Simulation summary

formula  space group  theory  result
Ta2WCr  P4/mmm  r²SCAN  average interband contribution to Im(ε) in the 800–2500 nm range 34
Mg₆Ni₂Ag  Immm, #71  r²SCAN  Bader partial charge averaged over Mg sites 1.40 e; Bader partial charge averaged over Ni sites -2.82 e; Bader partial charge averaged over Ag sites -2.76 e